{"formula": "ordered Ba0.2Sr0.8O", "sg": "R-3m, No. 166", "xc": "r2SCAN+rVV10", "G-modulus [GPa]": 55, "elastic modulus (E) [GPa]": 138}
{"formula": "FeCo3Ni3", "sg": "P63/m, No. 176", "case": "(21-30) slab", "xc": "DFT (r2SCAN)", "work function Φ [eV]": 4.71}
{"formula": "Pt5InAs", "sg": "P4/mmm, No. 123", "xc": "r2SCAN+rVV10", "net spin moment [μ_B/atom]": 0.00}
{"formula": "CaPb3Te4", "sg": "Cmmm, No. 65", "xc": "r2SCAN+rVV10", "net spin moment [μ_B/atom]": 0.00}